Computed values

K3TaO8 [I-42m], Cs substituting for K (4-fold site), 1 in 6 | r2SCAN+rVV10 | theoretical maximum bandgap in the neighbourhood of the Fermi energy 3.961 eV | theoretical energy separation between the highest filled and lowest empty states 3.961 eV
tetragonal cadmium mercury sulfide Cd<sub>2</sub>HgS<sub>3</sub> [I-4m2], (001) biaxial strain, ε<sub>∥</sub> = +1% | optB86b-vdW | theoretical maximum bandgap in the neighbourhood of the Fermi energy 0.421 eV | theoretical energy separation between the highest filled and lowest empty states 0.421 eV